Computed values

When GaSbSe3 (Cc) is calculated with MACE-MPA-0 (machine-learned potential), the energy of formation is -0.4 eV/atom.
When InAlZn2P2S2 (R3m, No. 160) (1/1 SL) is calculated with SevenNet-l3i5 (machine-learned potential), the energy of formation is -0.6 eV/atom.
When Ti2ZrHfN4 (Cm, No. 8) (1/1 SL) is calculated with GGA-PBE (remark: doubtful: it includes the strain energy of another functional's geometry), the energy of formation is -1.7 eV/atom.
We ran GGA-PBEsol on InAlCd2Cu2Mn2 (P4mm, No. 99) (1/1 SL) and found that its energy of formation is 0.1 eV/atom.
When Ti2TaCrC2 (P63/mmc) is calculated with GGA-PBE (remark: doubtful: it includes the strain energy of another functional's geometry), the energy of formation is -0.5 eV/atom.
We ran GGA-PBE on Y2Al2SiGe (C2/m) (2 + 2 superlattice) and found that its energy of formation is -0.7 eV/atom.
We ran r²SCAN on Ga2AlBN2As2 (Pm) (1 + 1 superlattice) (remark: doubtful: it includes the strain energy of another functional's geometry) and found that its energy of formation is -0.3 eV/atom.
We ran LDA on WNbSe4 (P-6m2, No. 187) (remark: doubtful: it includes the strain energy of another functional's geometry) and found that its energy of formation is -0.7 eV/atom.
We ran PET-OMat-S (machine-learned potential) on Mo2NbNi (Fm-3m, No. 225) and found that its energy of formation is 0.2 eV/atom.
When PbGePAs (Cm) is calculated with PET-OMat-S (machine-learned potential), the energy of formation is 0.1 eV/atom.
We ran r²SCAN on rutile vanadium dioxide (remark: doubtful: it includes the strain energy of another functional's geometry) and found that its energy of formation is -2.6 eV/atom. Measurements on it find a formation enthalpy of -713 kJ/mol (tetragonal).
When TaBaO3 (Pm-3m, No. 221) is calculated with GGA-PBE (remark: doubtful: it includes the strain energy of another functional's geometry), the energy of formation is -3.0 eV/atom.